Simulation summary

Formula, Symmetry, System, Functional, Remark, Conduction-band effective mass [m_0], experiment
BrF3, Cmc2_1, -, SCAN, -, 1.42, -
S, P3221, at 1.5 GPa, SCAN, -, 1.10, -
YNbO4, P-4m2, -, revPBE, doubtful, 0.63, -
aluminum lead vanadium oxide AlPb2VO6, Amm2, -, DFT-PBEsol, doubtful, 0.96, -
scandium niobium oxide ScNbO4, P-4m2, -, DFT (LDA), doubtful, 0.57, -
Ga3AlB2N6, Cm, under 2.5 GPa, DFT (LDA), -, 0.31, -
Ge3Si13, Cm, "biaxial ε_∥ = +1.6%, (001) plane", GLLB-SC, -, 0.28, -
scandium indium nitride ScInN2, C2/m, -, DFT (LDA), -, 0.42, -
beryllium cadmium mercury selenide BeCd2HgSe4, Pmm2, -, DFT (LDA), -, 0.07, -
indium aluminum antimonide InAl2Sb3, P3m1, under 4.5 GPa, DFT-r2SCAN, -, 0.32, -
Zn4SSeTe2, Pm, -, revPBE+D3(BJ), -, 0.12, -
rubidium telluride Rb2Te, P6_3/mmc, under 3 GPa, vdW-DF-cx, -, 0.24, -
calcite-type ZnCO3, -, "biaxial ε_∥ = -1.5%, (10-10) plane", DFT-PBEsol, -, 0.68, -
beta-Si3N4, P63/m, -1.5% uniaxial strain along [0001], GFN1-xTB (tight binding), -, 1.21, "Si3N4 (amorphous): electron mass = 0.5 m_e (film, approximate value)"
barium aluminum niobium oxide Ba2AlNbO6, P4/mmm, -, PW91, doubtful: the gap is so narrow that the bands may be inverted, 0.40, -
copper scandium aluminum oxide Cu2ScAlO4, C2/m, -, DFT-PBEsol, -, 0.66, -
Mg6SeSTe4, P3, -, DFT (LDA), -, 0.20, -
In2PAs, P-4m2, under 4 GPa, DFT-PBE, doubtful: the gap is so narrow that the bands may be inverted, 0.02, -
Cs2TlGaBr3F3, R3m, -, DFT-PBE, -, 0.42, -
Cd2HgS2Se, Imm2, -, DFT-PBE, doubtful: the gap is so narrow that the bands may be inverted, 0.04, -
Al5B2N7, R3m, -, DFT (LDA), -, 0.38, -
4H-BaMnO3, -, "biaxial ε_∥ = +1.5%, (11-20) plane", DFT-PBEsol, not the ground state, 0.66, -
magnesium zinc oxide Mg3ZnO4, Cmmm, -0.8% [010] uniaxial strain, WC, -, 0.29, -
Ge3Si, R3m, -, GFN1-xTB (tight binding), doubtful: the gap is so narrow that the bands may be inverted, 0.25, -